With r²SCAN+rVV10 with HSE06 band edges, we obtain for europium substituting for zinc (Eu_{Zn}) in AlZnSbTe in R3m, No. 160 (at the chemical potential limit most favorable to the defect) a formation energy E_f of the defect with charge +1 for a Fermi level at the top of the valence band of 2.10 eV, a formation energy E_f of the defect with charge 0 for a Fermi level at the top of the valence band of 1.99 eV and a formation energy E_f of the defect with charge -1 for a Fermi level at the top of the valence band of 4.49 eV. Calculations on N on Ge's site in β-Ge3N4 in P63/m (in equilibrium with the phases into which the crystal would decompose) with r²SCAN with HSE06 band edges yield a formation energy E_f of the defect with charge +1 for a Fermi level at the top of the valence band of 6.81 eV, a formation energy E_f of the defect with charge 0 for a Fermi level at the top of the valence band of 7.80 eV, a formation energy E_f of the defect with charge -1 for a Fermi level at the top of the valence band of 9.70 eV, a formation energy E_f of the defect with charge -2 for a Fermi level at the top of the valence band of 12.38 eV and a formation energy E_f of the defect with charge -3 for a Fermi level at the top of the valence band of 16.14 eV. Calculations on tellurium on the selenium site (Te_{Se}) in ordered Mg0.5Zn0.5Te0.5Se0.5 in R3m, No. 160 (at the chemical potential limit most favorable to the defect) with r²SCAN+rVV10 with HSE06 band edges (remark: Its formation energy is below zero at every Fermi level, so either the crystal takes up this defect in bulk, or a competing phase that would limit it isn't listed) yield a formation energy E_f of the defect with charge 0 for a Fermi level at the top of the valence band of -0.11 eV. With r²SCAN with HSE06 band edges, we obtain for Cr on Ga's site in La3GaO6 in Cmc21 (in the growth that favours it most) a formation energy E_f of the defect with charge -3 for a Fermi level at the top of the valence band of 15.46 eV.